Computed values

Q: What does r²SCAN give for GaAlN2 (space group P3m1) (temperature: 300)?
A: The lattice thermal conductivity in its best direction at 300 K by the Boltzmann equation in r2SCAN is 213.21 W/(m K), the mean lattice thermal conductivity with one isotope of each element at 300 K by the Boltzmann equation in r2SCAN is 200.47 W/(m K), the share of the heat-carrying phonons' scattering that is by four-phonon collisions at 300 K by the Boltzmann equation in r2SCAN is 2.6 %, the free path beyond which half of the heat is carried at 300 K by the Boltzmann equation in r2SCAN is 528.1 nm, the lattice thermal conductivity along a at 300 K by the Boltzmann equation in r2SCAN is 213.21 W/(m K) and the lattice thermal conductivity along b at 300 K by the Boltzmann equation in r2SCAN is 213.21 W/(m K).

Task: estimate the r2SCAN+rVV10 result for Ga₂InSe₄ (space group Cc) (temperature: 300).
Answer: lattice thermal conductivity in its best direction at 300 K by the Boltzmann equation in r2SCAN 0.54 W/(m K), mean lattice thermal conductivity with one isotope of each element at 300 K by the Boltzmann equation in r2SCAN 0.48 W/(m K), share of the heat-carrying phonons' scattering that is by four-phonon collisions at 300 K by the Boltzmann equation in r2SCAN 30.3 %, free path beyond which half of the heat is carried at 300 K by the Boltzmann equation in r2SCAN 10.6 nm, lattice thermal conductivity along a at 300 K by the Boltzmann equation in r2SCAN 0.47 W/(m K) and lattice thermal conductivity along b at 300 K by the Boltzmann equation in r2SCAN 0.54 W/(m K)

Task: estimate the r²SCAN result for SnHfO₄ (space group Cmmm) (temperature: 300, grain: 1000).
Answer: lattice thermal conductivity in its best direction at 300 K by the Boltzmann equation in r2SCAN 46.34 W/(m K), mean lattice thermal conductivity with one isotope of each element at 300 K by the Boltzmann equation in r2SCAN 33.44 W/(m K), share of the heat-carrying phonons' scattering that is by four-phonon collisions at 300 K by the Boltzmann equation in r2SCAN 3.9 %, free path beyond which half of the heat is carried at 300 K by the Boltzmann equation in r2SCAN 75.0 nm, lattice thermal conductivity along a at 300 K by the Boltzmann equation in r2SCAN 25.24 W/(m K) and lattice thermal conductivity along b at 300 K by the Boltzmann equation in r2SCAN 26.88 W/(m K)

Q: What does r2SCAN+rVV10 give for InGa2N3 (space group Cmc21) (temperature: 300)?
A: The lattice thermal conductivity in its best direction at 300 K by the Boltzmann equation in r2SCAN is 71.25 W/(m K), the mean lattice thermal conductivity with one isotope of each element at 300 K by the Boltzmann equation in r2SCAN is 72.30 W/(m K), the share of the heat-carrying phonons' scattering that is by four-phonon collisions at 300 K by the Boltzmann equation in r2SCAN is 3.4 %, the free path beyond which half of the heat is carried at 300 K by the Boltzmann equation in r2SCAN is 437.0 nm, the lattice thermal conductivity along a at 300 K by the Boltzmann equation in r2SCAN is 64.51 W/(m K) and the lattice thermal conductivity along b at 300 K by the Boltzmann equation in r2SCAN is 69.05 W/(m K).

Task: estimate the r2SCAN+rVV10 result for Sn₃SeS₂ (space group Pnma) (temperature: 300).
Answer: lattice thermal conductivity in its best direction at 300 K by the Boltzmann equation in r2SCAN 3.10 W/(m K), mean lattice thermal conductivity with one isotope of each element at 300 K by the Boltzmann equation in r2SCAN 1.74 W/(m K), share of the heat-carrying phonons' scattering that is by four-phonon collisions at 300 K by the Boltzmann equation in r2SCAN 10.7 %, free path beyond which half of the heat is carried at 300 K by the Boltzmann equation in r2SCAN 16.4 nm, lattice thermal conductivity along a at 300 K by the Boltzmann equation in r2SCAN 0.91 W/(m K) and lattice thermal conductivity along b at 300 K by the Boltzmann equation in r2SCAN 3.10 W/(m K)

Task: estimate the r²SCAN result for ZnBe2Se2S (space group Imm2) (temperature: 300).
Answer: lattice thermal conductivity in its best direction at 300 K by the Boltzmann equation in r2SCAN 30.90 W/(m K), mean lattice thermal conductivity with one isotope of each element at 300 K by the Boltzmann equation in r2SCAN 28.32 W/(m K), share of the heat-carrying phonons' scattering that is by four-phonon collisions at 300 K by the Boltzmann equation in r2SCAN 5.6 %, free path beyond which half of the heat is carried at 300 K by the Boltzmann equation in r2SCAN 246.8 nm, lattice thermal conductivity along a at 300 K by the Boltzmann equation in r2SCAN 23.48 W/(m K) and lattice thermal conductivity along b at 300 K by the Boltzmann equation in r2SCAN 30.90 W/(m K)

Q: What does r²SCAN give for HfOS (space group P213) (temperature: 300)?
A: The lattice thermal conductivity in its best direction at 300 K by the Boltzmann equation in r2SCAN is 9.11 W/(m K), the mean lattice thermal conductivity with one isotope of each element at 300 K by the Boltzmann equation in r2SCAN is 9.19 W/(m K), the share of the heat-carrying phonons' scattering that is by four-phonon collisions at 300 K by the Boltzmann equation in r2SCAN is 2.5 %, the free path beyond which half of the heat is carried at 300 K by the Boltzmann equation in r2SCAN is 55.8 nm, the lattice thermal conductivity along a at 300 K by the Boltzmann equation in r2SCAN is 9.11 W/(m K) and the lattice thermal conductivity along b at 300 K by the Boltzmann equation in r2SCAN is 9.11 W/(m K).

Task: estimate the r²SCAN result for chalcopyrite ZnGeAs₂ (space group I-42d).
Answer: lattice thermal conductivity in its best direction at 300 K by the Boltzmann equation in r2SCAN 20.06 W/(m K) and rise in the lattice thermal conductivity in r2SCAN at 300 K with one isotope of each element 3.1 %

Task: estimate the r²SCAN result for CsIO₃ (space group Pmn2₁) (temperature: 300).
Answer: lattice thermal conductivity in its best direction at 300 K by the Boltzmann equation in r2SCAN 1.00 W/(m K), mean lattice thermal conductivity with one isotope of each element at 300 K by the Boltzmann equation in r2SCAN 0.93 W/(m K), share of the heat-carrying phonons' scattering that is by four-phonon collisions at 300 K by the Boltzmann equation in r2SCAN 16.0 %, free path beyond which half of the heat is carried at 300 K by the Boltzmann equation in r2SCAN 6.9 nm, lattice thermal conductivity along a at 300 K by the Boltzmann equation in r2SCAN 1.00 W/(m K) and lattice thermal conductivity along b at 300 K by the Boltzmann equation in r2SCAN 0.94 W/(m K)

Q: What does r²SCAN give for kesterite SnZnAg₂Te₄ (temperature: 300)?
A: The lattice thermal conductivity in its best direction at 300 K by the Boltzmann equation in r2SCAN is 1.76 W/(m K), the mean lattice thermal conductivity with one isotope of each element at 300 K by the Boltzmann equation in r2SCAN is 1.69 W/(m K), the share of the heat-carrying phonons' scattering that is by four-phonon collisions at 300 K by the Boltzmann equation in r2SCAN is 25.9 %, the free path beyond which half of the heat is carried at 300 K by the Boltzmann equation in r2SCAN is 110.6 nm, the lattice thermal conductivity along a at 300 K by the Boltzmann equation in r2SCAN is 1.65 W/(m K) and the lattice thermal conductivity along b at 300 K by the Boltzmann equation in r2SCAN is 1.65 W/(m K).

Task: estimate the r²SCAN result for BeZnS₂ (space group P-4m2) (temperature: 300).
Answer: lattice thermal conductivity in its best direction at 300 K by the Boltzmann equation in r2SCAN 31.05 W/(m K), mean lattice thermal conductivity with one isotope of each element at 300 K by the Boltzmann equation in r2SCAN 30.27 W/(m K), share of the heat-carrying phonons' scattering that is by four-phonon collisions at 300 K by the Boltzmann equation in r2SCAN 7.1 %, free path beyond which half of the heat is carried at 300 K by the Boltzmann equation in r2SCAN 139.4 nm, lattice thermal conductivity along a at 300 K by the Boltzmann equation in r2SCAN 31.05 W/(m K) and lattice thermal conductivity along b at 300 K by the Boltzmann equation in r2SCAN 31.05 W/(m K)

Q: What does r2SCAN+rVV10 give for tungstenite (WS₂) (space group P6₃/mmc)?
A: The lattice thermal conductivity in its best direction at 300 K by the Boltzmann equation in r2SCAN is 201.21 W/(m K).

Q: What does r²SCAN give for ZnCdSeS (space group R3m)?
A: The lattice thermal conductivity in its best direction at 300 K by the Boltzmann equation in r2SCAN is 5.76 W/(m K).

Q: What does r²SCAN give for Ga₂BeO₄ (space group R-3) (temperature: 300)?
A: The lattice thermal conductivity in its best direction at 300 K by the Boltzmann equation in r2SCAN is 19.44 W/(m K), the mean lattice thermal conductivity with one isotope of each element at 300 K by the Boltzmann equation in r2SCAN is 14.36 W/(m K), the share of the heat-carrying phonons' scattering that is by four-phonon collisions at 300 K by the Boltzmann equation in r2SCAN is 4.6 %, the free path beyond which half of the heat is carried at 300 K by the Boltzmann equation in r2SCAN is 110.4 nm, the lattice thermal conductivity along a at 300 K by the Boltzmann equation in r2SCAN is 11.61 W/(m K) and the lattice thermal conductivity along b at 300 K by the Boltzmann equation in r2SCAN is 11.61 W/(m K).

Q: What does r²SCAN give for B₂AsP (space group Pna2₁)?
A: The lattice thermal conductivity in its best direction at 300 K by the Boltzmann equation in r2SCAN is 223.84 W/(m K).

Task: estimate the r²SCAN result for Cu2HgGeTeS3 (space group Cm).
Answer: lattice thermal conductivity in its best direction at 300 K by the Boltzmann equation in r2SCAN 1.44 W/(m K)